Calculated properties

* hexagonal gold cobalt oxide (AuCoO2) in P63/mmc, -1.5% axial strain in the [0001] direction: HISS+SOC computed E_g (direct) 2.475 eV
* monoclinic TaNb10 intermetallic in C2/m, under an applied pressure of 10 GPa: r2SCAN meta-GGA DOS near E_F (about ±0.4 eV) 1.296 states/eV per atom
* monoclinic rubidium lead telluride (Rb2Pb3Te5) in C2/m: DFT (PBEsol) Voigt–Reuss–Hill shear modulus 7.85 GPa, Young's modulus (Voigt–Reuss–Hill average) 20.54 GPa, polycrystalline Poisson's ratio ν (Hill average) 0.308, longitudinal sound velocity v_l (polycrystalline) 2.156 km/s, S-wave velocity of the polycrystalline material 1.135 km/s, elastic Debye temperature θ_D 111.5 K
* cobalt chloride (CoCl2), free-standing 2D crystal: DFT (PBEsol) largest on-site spin moment 2.430 μ_B
* tetragonal Ba3NaTa4Ir4 intermetallic in I4mm: SG4 enthalpy of formation -0.2 eV per atom
* cubic TiNi2 intermetallic in Fd-3m: EAM (force field) B_0 144 GPa
* tetragonal Ti2SiGeO8 in I-4m2: PBEsol+U electron effective mass 3.04 m_e
* tetragonal Pb2SnSiP4 in I-4: HSE06 hybrid DFT D_calc 5.734 g/cm3, average nearest-neighbor distance 2.450 angstrom, cell parameter a 6.821 angstrom, c lattice constant 8.529 angstrom, mean bond length between the Pb site and its 4 nearest neighbours 2.953 angstrom
* Li2HgSnS2Te2 in C2, +1.8% shear strain between [010] and [001]: HSE06 hybrid DFT average nearest-neighbor distance 2.545 angstrom, minimum first-shell coordination distance d_min of Li 2.424 angstrom, d_max from Li to its first coordination shell 2.789 angstrom
* orthorhombic IrCo3Ni2 intermetallic in Amm2: DFT (PBEsol) enthalpy of formation 0.0 eV per atom
* tetragonal barium copper oxide (BaCu2O4) in I41/a: DFT (PBEsol) (remark: doubtful) m_h* (harmonic average over directions) 3.637 m_e
* GeSb2Se4, free-standing 2D crystal: HSE12s computed E_g (direct) 0.609 eV
* rhombohedral gold tantalum bromide (AuTaBr6) in R-3: RS-DDH computed E_g (direct) 1.747 eV
* hexagonal iron nitride (Fe3N) in P-6m2: DFT (PBEsol) (remark: without LO-TO splitting) top zone-centre optical mode 563 cm^-1
* tetragonal Sn2SiPTe2 in P-4m2, at the lattice parameters of Ti2SiPTe2: HSEsol computed electronic band gap 0.0 eV
* cubic CuSn3 intermetallic in Pm-3m: SCAN (remark: doubtful: it includes the strain energy of another functional's geometry) enthalpy of formation 0.3 eV per atom